Computed values

HfCo2P2 in I4/mmm was studied in GGA-PBEsol, where its formation energy per atom equals -0.98 eV atom⁻¹.
Within HSE, Sr2Ir2GeSi in P4mm is found to have a theoretical bandgap of 0.00 eV.